DFT results

An O atom (bonded to 2 Ga and 1 Zn; 2.79 Å from the defect) at an O vacancy holding one H (charge -1; as H on metal; the missing O was bonded to 1 In, 2 Ga and 1 Zn; nearest metals Ga at 1.8 Å, In at 2.5 Å, Ga at 2.5 Å, Zn at 2.7 Å and Zn at 2.9 Å) in reduced-density amorphous InGaZnO4 (ρ = 5.53 g cm⁻³) was studied in HSE06 on r2SCAN geometries (remark: such values missed their lab check; a learned potential made the glass; it may ionize in a larger cell; metals trap two of the electrons, and in HSE06 such forms are almost never as stable as charge +1; includes a lasting rearrangement of the glass), where its quadrupole coupling C_Q of ¹⁷O equals 6.07 MHz.